Ca2C2At in C2/c by PET-MAD-S 1.6 (machine-learned potential) -> bulk elastic modulus 34 GPa
Cs3IrF6 in C2/m, neutral F interstitial, 30-atom cell by r2SCAN meta-GGA (remark: doubtful: differences from other cells or methods may come from unequal k-meshes, smearings or other settings) -> largest atomic spin magnetic moment 0.465 Bohr magnetons
ordered YOBr$_{0.5}$I$_{0.5}$ in P4mm, point defect Te$_\text{Br}$, 1 out of 4 by DFT-LDA (remark: doubtful: it includes the strain energy of another functional's geometry) -> substitution energy E$_{sub}$ 3.14 eV
Nb$_2$Pd$_9$Bi in P4/mmm, neutral point defect V$_\text{Nb}$, 24-site supercell, all Δμ = 0 relative to the elemental phases by DFT (PBEsol) -> defect formation energy 1.67 eV
NiAs-type titanium monoselenide in P6$_3$/mmc, point defect Pb$_\text{Ti}$, 1 out of 18 by HSE06 hybrid DFT -> substitution energy E$_{sub}$ 4.12 eV
Y$_2$PtN$_2$ in I4/mmm, neutral point defect Pt$_\text{i}$, 25-atom supercell by BEEF-vdW -> mean density of states in a window of roughly ±0.4 eV centred on E$_F$ 0.143 states/eV per atom
Zr$_2$PtGe$_2$ (100) in P4/mbm, thickness t = 6.5 Å by DFT (PBEsol) -> surface energy γ 1.77 J m-2
Ag3Cu2 in I4/mmm, (110) surface, 5.9 Å film by DFT (PBEsol) (remark: doubtful) -> mean density of states in a window of roughly ±0.2 eV centred on E$_F$ 0.340 states/eV per atom